Simulation summary

- Al1 Cu2 Nb1 in P4/mmm: AM05 lowest zone-center optical phonon frequency (negative if imaginary) 152.3 cm^-1
- 2H-tantalum disulfide: r2SCAN+D3(BJ) mass per unit volume 6.934 g cm⁻³, mean nearest-neighbour distance 2.467 Å, a 3.321 Å, c-axis length 12.29 Å, closest interatomic contact involving tantalum 2.467 Å; vs experimental value: density = 6.86 g/cm³ (hexagonal), a = 3.34 Å (2H)